Simulation summary

Task: estimate the PBE0 result for CsCu2Cl2I in P21/m.
Answer: calculated maximum gap around the Fermi energy 4.249 eV and calculated energy gap between occupied and unoccupied states 4.249 eV

Q: What does r2SCAN give for a neutral C vacancy (site 1 of 2) in Ge2Si3C3 in Amm2 (32-atom cell, from the pure elements) (remark: doubtful: it includes the strain energy of another functional's geometry)?
A: The defect formation enthalpy ΔHf is -1.42 eV.

Task: estimate the HSE06 result for neutral V_Ga (site 1 of 3) in Ga3 In4 Sb7 in Cm, monoclinic (42-atom supercell) (remark: doubtful: a hybrid seldom loses a moment, so this one has probably kept a false state from its start).
Answer: calculated energy gap between occupied and unoccupied states 0.000 eV, M_tot per cell 0.000 μ_B and maximum local spin moment 0.000 μ_B

Q: What does HSE06 give for Si_Al (site 1 of 3) in Al7 As6 N1 in R3, rhombohedral (1-in-21 replacement)?
A: The calculated maximum gap around the Fermi energy is 1.921 eV and the calculated energy gap between occupied and unoccupied states is 0.000 eV.